DD-r2SCAN gives the Al_Ga-V_O associate in IGZO (InGaZnO4) (P2/m, #10) (ordered cation arrangement, at the O site with 1 Ga and 3 In nearest neighbours, mean distance 2.15 Å, net magnetization 1 μB in charge state +1 and 0 μB in charge state 0, metastable structure in charge state 0) (remark: one charge is never the lowest (negative U); the pair isn't bound at some charges) a (+1/0) CTL above the VBM of 3.49 eV and a (+1/0) CTL below the CBM of 0.59 eV.
transition-state theory on HSE06-D3(BJ)//r2SCAN+rVV10 with a ωB97M-V cluster correction gives the etch step (*O)2SiF2 + CF4(g) → (*O)SiF3 + *OCF3 (CF4 breaking the Si-O back bond; once the site has reacted with 1 HF) on α-cristobalite SiO2(101) at a single-silanol coverage of 4.9 groups/nm² (1.63 nm² supercell) (remark: r2SCAN+rVV10 missed its lab check on barriers) a log10 of the elementary-step rate per free surface site in s⁻¹ from the gas at p = 1 Torr and T = 25 °C of -52.5, a log10 of the elementary-step rate per free surface site in s⁻¹ from the gas at p = 1 Torr and T = 250 °C of -29.4, a log10 of the elementary-step rate per free surface site in s⁻¹ from the gas at p = 1 Torr and T = 600 °C of -16.9, a log10(k/s⁻¹) for barrier crossing from the adsorbed state at 25 °C of -44.9 and a log10(k/s⁻¹) for barrier crossing from the adsorbed state at 250 °C of -21.0.
LAK ΔSCF on r2SCAN geometries gives the O atom (of those within 4 Å) whose 1s level changes most at an O vacancy holding one H (charge -1; with two electrons trapped on metals) in amorphous In-Ga-Zn oxide (In:Ga:Zn = 1:3:2) (remark: not checked against measurements; a learned potential made the glass; some sites may ionize in a larger cell; some sites aren't minima in HSE06; some sites include a lasting rearrangement of the glass; most sites are probably less stable than at charge +1) a site-to-site variation (1σ) in the O 1s core-level shift across 17 sites of 0.48 eV.
RPBE//rev-vdW-DF2 gives CH2CC adspecies on the Al termination of Al3Ti(110) (remark: the same calculation in rev-vdW-DF2 missed its lab check) a ΔE_f [CH4(g)/H2(g) reference] of 4.87 eV.
HSE06//r2SCAN+rVV10 predicts that the removal of one surface atom as SiF(g) on Si0.5Ge0.5(100)-(2×1), with one H on each dimer atom, after replacing 0.8 H per nm² by F (1.23 nm² cell) (remark: not checked against measurements; an upper bound; one random arrangement of the alloy) has a lowest removal energy found among the sites, with any ligands supplied by the surface of 6.01 eV.
r2SCAN gives cleavage through a sheet of interstitial H in the (0001) plane of Ru (P63/mmc) (15.79 H per nm² or 1 per primitive cell of the plane, neutral cell, cut between atomic planes 2.13 Å apart) (remark: not checked against measurements) a change in rigid work of separation per H atom relative to the pure crystal of -0.88 eV, a maximum traction under rigid separation of 29.7 GPa and a change in peak cohesive stress (σ_max − σ_max,pure)/σ_max,pure of -23.3 %.
PBE0-D3(BJ) on r2SCAN+rVV10 geometries gives one NH3 molecule in hydrogenated amorphous silicon nitride (SiN:H) with 20% H (modelled as Si44N62H26) (at one cell's bottleneck, in a ring of 8 Si and 8 N atoms, centred 1.26 Å from the nearest atom of the undisturbed glass, closest contact H to N 1.48 Å) (remark: not checked against measurements; the glass is a bond-switching model; for the intact gas, which may also react with the glass) a bottleneck energy of the easiest permeation path through the glass, relative to the permeant in vacuum of 1.57 eV and a diffusion energy barrier ΔE_diff (top of the easiest pathway through the glass, with the lowest-energy site as zero) of 2.75 eV.
B3LYP-D4/C-PCM with no outer waters gives the [MoO2(C3H3O4)2(H2O)] species in an aqueous medium (distorted octahedral, singlet, ligand bound by 3 carboxyl O, protonated at carboxyl O ×2; ligand, in any protonation state: malonate) a shortest Mo–O(carboxyl) bond length of 1.968 Å, a max r(Mo–O) for bound carboxyl O of 2.323 Å, a bond length R(Mo–O_oxo) of 1.693 Å and a r(Mo–O_water) of 2.291 Å.
PBEsol gives rutile TiO2 with 2 Ti replaced by Al and 1 oxygen vacancy in a supercell of 16 formula units (lowest arrangement found, (110) film at -2% biaxial strain, space group Fmm2, the ideal rutile cell's axes a ≤ b) (remark: the same calculation in r2SCAN+rVV10 missed its lab check; the rutile cell can't hold a distortion that may lower it; for one orientation of the dopants; r2SCAN+rVV10 missed a lab check of how strain shifts anatase's soft mode; undoped rutile TiO2 comes out much too soft) a frequency of the a-polarised soft phonon of 236 cm-1, a soft-mode frequency ω_s in the b direction of 236 cm-1, a soft phonon frequency for polarization along c of 75 cm-1, an a-axis soft-mode contribution normalized to the a-axis ionic dielectric constant of 0.11, a relative contribution of the soft mode to the lattice dielectric constant along b of 0.11 and a soft-mode share of the c-axis lattice permittivity of 0.53.
scalar-relativistic Hartree-Fock predicts that the Cu + Pb system (two neutral atoms in free space) (pair energy minus the sum of the isolated-atom energies, lowest state found) (remark: not checked against measurements) has a two-body interaction energy at 0.35 Å separation of 8328.1 eV, a two-body interaction energy at 0.4 Å separation of 5714.1 eV, a two-body interaction energy at 0.45 Å separation of 4046.2 eV, a two-body interaction energy at 0.5 Å separation of 2910.4 eV, a two-body interaction energy at 0.6 Å separation of 1535.0 eV and a two-body interaction energy at 0.7 Å separation of 858.3 eV.
PBE0-D3(BJ)//ωB97X-D3(BJ) gives gaseous OMCTS (name: octamethylcyclotetrasiloxane) an IE_v of 9.16 eV and an AIE of 8.79 eV.
r2SCAN ΔSCF on r2SCAN+rVV10 geometries predicts that a C atom (bonded to 3 H and C) of intact adsorbed Si(nPr)Cl3 on hydroxylated monoclinic HfO2(-111), with 2.3 terminal OH and 2.3 bridging OH per nm² (coverage 0.76 per nm²) (remark: its lab check passed, but had no case like this; at best metastable, as a reacted form is lower) has a C 1s binding energy (referenced to the vacuum level of the adsorbate-free surface, calibrated to one measured line) of 289.92 eV.
scalar-relativistic ωB97M-V gives the Mn + Pt system (two neutral atoms in free space) (pair energy minus the sum of the isolated-atom energies, lowest state found) (remark: not checked against measurements) a two-body interaction energy at 0.3 Å separation of 10698.0 eV, a two-body interaction energy at 0.35 Å separation of 7097.9 eV, a two-body interaction energy at 0.4 Å separation of 4813.7 eV, a two-body interaction energy at 0.45 Å separation of 3371.1 eV, a two-body interaction energy at 0.5 Å separation of 2428.3 eV and a two-body interaction energy at 0.6 Å separation of 1320.3 eV.
scalar-relativistic ωB97M-V predicts that an isolated pair of neutral Ni and Tc atoms (lowest electronic state found, classical scattering by the repulsive part of the potential, by centre-of-mass energy) (remark: not checked against measurements) has a diffusion cross-section Q⁽¹⁾ at E = 100 eV of 3.72 Å², a diffusion cross-section Q⁽¹⁾ at E = 300 eV of 2.40 Å², a diffusion cross-section Q⁽¹⁾ at E = 1000 eV of 1.37 Å² and a diffusion cross-section Q⁽¹⁾ at E = 3000 eV of 0.745 Å².
RPBE//rev-vdW-DF2 predicts that Si2H6* → SiH3SiH2* + H* on Mo(110) already carrying 8.9 × 10¹⁴ Cl adatoms/cm² (1.12 nm² surface supercell) (remark: not checked against measurements; an adsorbed state may be short-lived; the layer rearranges into a higher form than its reference, and a lower one may exist) has a reaction energy relative to isolated adsorbed species, without coadsorbate interactions of 0.80 eV.
r2SCAN + T-matrix gives a Zr_B center in cubic boron arsenide (F-43m, #216) (q = +1, Zr displaced from the lattice site after relaxation) (remark: not checked against measurements) a phonon-scattering resonance frequency f_res of 3.2 THz.
PBEsol predicts that the band of the symmetric Si-Cl stretch of Cl bonded to Si (mixed with the Ge-Si stretch of Si bonded to three Cl and Ge; skeletal bend at Si bonded to three Cl and Ge; one mode per cell) at the reacting site after the step SiCl2(g) + Cl* → SiCl3* (at a surface Ge atom next to Ge) on Cl-terminated Si(001)-(2×1) (2.4 nm² supercell) (remark: not checked against measurements; the product may have lower forms; rough, from few k-points) has an IR intensity per cell summed over both in-plane directions of 120 km/mol.
r2SCAN predicts that the S_O-V_Zn associate in zinc oxide (ZnO) (defect charge of -2) (remark: such values missed their lab check, which had only other elements) has a Zn 2p binding-energy shift from the defect-free crystal in the initial-state approximation (average of 3 atoms 2.7 Å from the defect center) of -0.33 eV, an initial-state chemical shift of the zinc 2p binding energy for one atom 3.0 Å from the centre of the defect, referenced to the perfect lattice of -0.91 eV, a Zn 2p binding-energy shift from the defect-free crystal in the initial-state approximation (average of 4 atoms 3.3 Å from the defect center) of -0.94 eV, a Zn 2p binding-energy shift from the defect-free crystal in the initial-state approximation (average of 2 atoms 3.6 Å from the defect center) of -0.87 eV and a Zn 2p binding-energy shift from the defect-free crystal in the initial-state approximation (average of 2 atoms 3.9 Å from the defect center) of -0.92 eV.
ωB97X-D3(BJ) predicts that gaseous BH(NMe3)⁺ (doublet, cation of: hydrido(trimethylamine)boron) has a Hirshfeld charge of the boron atom of 0.26 e, a Hirshfeld (stockholder) charge of the terminal H directly attached to the central B of -0.01 e, a Hirshfeld charge on the trimethylamine ligand of 0.75 e, a spin population (Hirshfeld) of the boron atom of 0.79, a Hirshfeld atomic spin population of the lone hydrogen atom on the central boron of 0.07 and a Hirshfeld spin population on the trimethylamine ligand of 0.14.
HSE06 ΔSCF on r2SCAN+rVV10 geometries predicts that a surface N atom (bonded to 2 H and Si, and to Hf of the adsorbate; donating an H bond to N; 0.1 Å above the adsorbate-free surface's top heavy atom) beside intact adsorbed Hf(OiPr)4 on β-Si3N4(0001) slab terminated by 6.0 NH2 and 6.0 NH per square nanometer of surface (coverage = 0.67/nm2) (remark: its lab check passed, but had no case like this) has a N 1s binding energy (referenced to the vacuum level of the adsorbate-free surface, calibrated to one measured line) of 402.53 eV and a N 1s core-level shift with respect to the substrate line of 2.09 eV.
HSE06 gives a Si dangling bond (backed by three N) near the interface of SiO2 on Si3N4 (model 2) (2.3 Å into the amorphous Si3N4 from interface 1) (remark: one site in one model; this method missed its lab check) an E_t − E_v (+1/0), a-Si3N4 of 1.39 eV, an energy from the +1/0 transition level up to the amorphous Si3N4 CBM of 3.06 eV, an E_t − E_v (+1/0), a-SiO2 of 4.14 eV, an energy from the +1/0 transition level up to the amorphous SiO2 CBM of 3.33 eV, an E_t − E_v (0/-1), a-Si3N4 of 2.69 eV and an energy from the 0/-1 transition level up to the amorphous Si3N4 CBM of 1.76 eV.
r2SCAN+rVV10 gives wurtzite ZnO with Mg on 50% of the cation sites ((0001) film at +1% biaxial strain, one quasi-random Zn24Mg24O48 cell) (remark: not checked against measurements) an electromechanical coupling coefficient k_t² of 21.9 %.
RPBE//r2SCAN+rVV10 predicts that the reaction Al(NMe2)* + F* + HNMe2(g) → Al(NMe2)2* + HF(g) at the added Al atom (originally bonded to 5 F) on α-AlF3(01-12) with one extra AlF3 formula unit (surface unit cell of 1.92 nm²) (remark: not checked against measurements) has a reaction energy for uptake of the ligand of 1.47 eV.
r2SCAN gives an In atom (neighbours O at 2.06, 2.06 and 2.11 Å; H at 1.73 Å; nearest metal Zn at 3.17 Å; 1.73 Å from the defect) at an O vacancy holding two H (charge 0; as two H on metals; the missing O was bonded to 4 In; nearest metals In at 2.1 Å, In at 2.2 Å, In at 2.6 Å, In at 2.6 Å and In at 3.3 Å) in amorphous 4:2:3 indium-gallium-zinc oxide (remark: such values missed their lab check, which had only other elements; a learned potential made the glass; the sign means little, as η is near 1) a nuclear quadrupole interaction constant C_Q(¹¹⁵In) of 305 MHz and a quadrupolar asymmetry of 0.93.
transition-state theory on rev-vdW-DF2//r2SCAN+rVV10 gives the reaction MoCl5 → MoCl4* + Cl* at a full inhibitor layer of pyridine (bound by pyridine → C5H4N* + ½ H2; 4.5 per nm²) on clean (100) surface of TiN (cell footprint 1.78 nm², gas pressure set to 10 Pa) (remark: not checked against measurements; each molecule is taken to wait as the bound ion; from a constrained structure, not a true saddle; the top may be a constrained point on the way into the layer; with estimated vibrations) a log10 of the rate constant of the reverse reaction in s⁻¹ at 400 °C of 8.2.
PBEsol + transition-state theory with r2SCAN vibrations predicts that paired Ni and Si vacancies in nickel disilicide (NiSi2) (Fm-3m, #225) (remark: the same calculation in r2SCAN missed its lab check on diffusion in compounds; an unusually large prefactor, for which the harmonic approximation is untested) has a lg D of the migrating defect, D in cm² s⁻¹, 300 °C of -12.1.
HSE06 gives Zr on Al's site in alpha-Al2O3 (R-3c) (charge -1, spin 1, about C3 symmetry, nucleus: O with 4 Al at 1.84 to 2.00 Å, 3.2 Å from the atom with the most spin, mean of 3 alike) a ¹⁷O A-tensor eigenvalue of smallest magnitude of -5.20 MHz, an intermediate-magnitude principal value of the ¹⁷O hyperfine tensor of -5.35 MHz, a principal component of A(¹⁷O) with the largest absolute value of -7.55 MHz and a core-polarization contribution to the ¹⁷O isotropic hyperfine coupling constant of 0.32 MHz.
HSE06-D3(BJ)//r2SCAN+rVV10 predicts that pentakis(dimethylamido)tantalum adsorbed on native copper oxide modeled as Cu2O(100) with 5.6 bridging OH nm⁻² (1.43 nm² surface unit cell) (remark: not checked against measurements) has a molecular adsorption energy (negative if bound) of -1.31 eV.
ωB97M-V//PBE0-D3(BJ) gives gaseous Cu(iPr-fmd) (iPr-fmd: N,N'-diisopropylformamidinato) a spin multiplicity of the lowest-energy spin state of 1.
r2SCAN+rVV10 gives a Si_O center in romarchite (tin monoxide) a d_min(Si–O), q = 0 of 1.77 Å and an off-centre displacement of the Si atom at charge 0 of 0.80 Å.
LDA predicts that w-Al0.83Sc0.17N:Gd with Gd at 12.5% of cation sites (0 GPa, Al34Sc8Gd6N48 quasirandom supercell, single configuration) (remark: the same calculation in r2SCAN+rVV10 missed its lab check) has an electromechanical coupling coefficient k_t² of 17.9 %.
HSE06 on r2SCAN geometries gives an O atom (bonded to 4 Zn; 2.47 Å from the defect) at interstitial H (charge -1; as H on metal; nearest metals In at 1.8 Å, Zn at 2.3 Å, Zn at 2.7 Å, Zn at 2.9 Å and Zn at 3.0 Å) in amorphous In-Zn oxide (In:Zn = 1:1) (remark: such values missed their lab check; a learned potential made the glass; usually not the lowest form at this charge; includes a lasting rearrangement of the glass) a C_Q (e²qQ/h) of ¹⁷O of -3.15 MHz.